DFT results

ScOs2 (space group P63/mmc), r2SCAN structure
functional: r²SCAN
product of bulk resistivity and electron mean free path for current along a, with constant mean free path: 17.5 ×10⁻¹⁶ Ω m²
(ρ₀λ)_c, constant mean free path: 6.07 ×10⁻¹⁶ Ω m²
ρλ product (constant mean free path, from the direction-averaged conductivity): 10.7 ×10⁻¹⁶ Ω m²